Simulation summary

Within DFT-PBEsol, AuGaSe2 (P-3m1) is found to have a N(E) within ~0.2 eV of EF of 0.374 states/eV per atom and a mean Fermi speed of 6.084 10⁵ m/s. Within DFT-HSE06, an isolated sheet of WMoSe₄ (uniaxially strained by +0.75% along a shortest lattice vector) (remark: doubtful: the k-points may have missed a band edge, or a crossing of bands) is found to have a calculated band-gap energy of 2.10 eV.